Crystal, Space group, System, Functional, Binding energy of one added O atom [eV], Volume that one added O atom takes up [Å³]
Ti8VB18, P6/mmm, interstitial O, r2SCAN, -2.28, 11.3